| Crystal | Space group | System | Theory | Mean nearest-neighbour distance [Å] | Film thickness measured between the outermost atomic centers [Å] | Shortest interatomic contact [Å] |
|---|---|---|---|---|---|---|
| Al₄CuAg₂Ir | P3m1 | (112̄0) face, 4.2 Å film | DFT-r2SCAN | 2.508 | 2.815 | 2.401 |